At the r2SCAN level, AuBe$_{7}$Si [No. 164] shows a volume per atom of 9.7 Å^3/atom.
According to r2SCAN, LaZr2N3 [P-3m1] has a ΔE$_{f}$ of -1.83 eV atom⁻¹.
According to r2SCAN+U, KNiO$_{4}$V [No. 148] has a magnetic moment per atom of 0.00 Bohr magnetons per atom.
According to r2SCAN+rVV10, a (011) slab of As$_{4}$BrC$_{12}$F$_{31}$N$_{12}$ [No. 1] has an E$_{surf}$ of 0.09 J/m^2.
According to r2SCAN, La$_{2}$NaTh$_{3}$ [No. 164] has a B$_{0}$ of 30 GPa.
At the r2SCAN level, AcS [No. 225] (spin-unpolarized) shows a ρ of 7.59 g/cm³, a cohesive energy E$_{c}$ of 5.54 eV atom⁻¹ and a Fermi-level density of states of 0.535 per eV per atom.
According to r2SCAN, Ni$_{27}$SbSn$_{26}$Zr$_{26}$ [No. 216] has a shear modulus G of 75 GPa and an E-modulus of 189 GPa.
At the r2SCAN level, CaNb$_{6}$O$_{18}$Y$_{6}$ [No. 148] shows a magnetic moment per atom of 0.00 Bohr magnetons per atom.
According to G0W0@r2SCAN, Ge11Se20F4 [P-4] has a calculated smallest vertical QP gap minus fundamental QP gap (G₀W₀ without e–h interaction) of 0.00 eV.
At the PBEsol level, LaO$_{8}$P$_{2}$RbSr [No. 172] shows a ρ of 4.25 g/cm³ and an energy above the convex hull of competing phases of -8 meV per atom.
According to r2SCAN, CLu$_{2}$SiY [No. 63] has a largest atomic magnetic moment of 0.15 μB, a μ_0M_s of 0.14 T and a magnitude of the spin polarization at the Fermi level of 36 %.
According to r2SCAN, against HSE06's band edges, Ag on the Cd site in CdLi$_{2}$S$_{4}$Si [No. 113] has a dopant acceptor level above the VBM of 1.01 eV and a depth of the defect's deepest level from the nearer band edge of 1.01 eV.
According to r2SCAN, DyPaO4 [I41/amd] has a volume per atom of 12.8 Å^3/atom.
According to r2SCAN, CoNi$_{2}$Pt$_{6}$Ti$_{3}$ [No. 123] has a volume per atom of 13.9 Å^3/atom.
At the r2SCAN+rVV10 level, the (001) surface of YB3O6 [C2/c] shows an E$_{surf}$ of 0.69 J/m^2.
At the r2SCAN+U level, MgFeO2 [P21/c] shows a ΔE$_{f}$ of -2.24 eV atom⁻¹.
At the r2SCAN level, BeGeLa$_{2}$O$_{6}$ [No. 148] shows a ΔE$_{f}$ of -2.96 eV atom⁻¹.
According to r2SCAN, a (001) slab of AsHfSi [No. 129] has an E$_{surf}$ of 0.82 J/m^2.
At the r2SCAN+rVV10 level, the (010) surface of InAl2As3 [Cc] shows an electron affinity (semilocal DFT) of 3.72 eV and an ionization potential (semilocal DFT) of 5.44 eV.
According to HSE06, CHf$_{2}$N$_{4}$ [No. 164] has a calculated direct band gap of 3.87 eV and a calculated band gap in the presence of spin-orbit coupling of 3.54 eV.
At the r2SCAN+rVV10 level, a (001) slab of ordered Tl$_{3}$CdBr$_{1.5}$Cl$_{3.5}$ [No. 8] (remark: perhaps lowered by a distortion) shows an E$_{surf}$ of 0.32 J/m^2.
At the r2SCAN level, C$_{16}$Ca$_{6}$O$_{48}$OsSrZn$_{8}$ [No. 148] shows a magnetic moment per atom of 0.00 Bohr magnetons per atom.
According to HSE06+D3, BSSe$_{2}$W [No. 160] has a volume per atom of 16.7 Å^3/atom.
According to the study of adsorption in HSE06+D4 (starting from r2SCAN's structures), a (010) slab of Rh$_{4}$VZn$_{5}$ [No. 65] has an adsorption energy ΔE_H calculated with HSE06+D4 of -0.07 eV, an adsorption energy E$_{ads}$ of CO calculated using HSE06 with the D4 dispersion correction of -0.49 eV and an E$_{ads}$(H) − E$_{ads}$(CO) (HSE06+D4) of 0.43 eV.